Simulation summary

- wurtzite GaN, (Fe(Ga) + Li(i)) complex, charge +1, spin 5/2, about Cs symmetry, nucleus: Ga with 4 N at 1.94 to 1.95 Å, 3.19 Å from the atom with the most spin, mean of 2 alike, the higher in isotropic coupling's size of 2 such: DD-PBE0 on HSE06 geometries (remark: the isotropic part lacks core polarization) A_iso(⁶⁹Ga) 6.91 MHz, anisotropic part (A∥ − a_iso)/2 of the ⁶⁹Ga hyperfine interaction 1.04 MHz
- beta-Ga2O3 (C2/m, no. 12), (Ti(Ga) + v(Ga)) complex, charge +1, spin 1/2, on the Ga site with 4 O at a mean 1.84 Å and the Ga site with 4 O at a mean 1.84 Å, about C2 symmetry, nucleus: Ga with 6 O at 1.91 to 2.09 Å, 4.48 Å from the atom with the most spin, mean of 2 alike: DFT-HSE06 (remark: the ground state is unsure; may be spin-contaminated; the isotropic part lacks core polarization) A_iso(⁶⁹Ga) 33.1 MHz, anisotropic part (A∥ − a_iso)/2 of the ⁶⁹Ga hyperfine interaction -0.17 MHz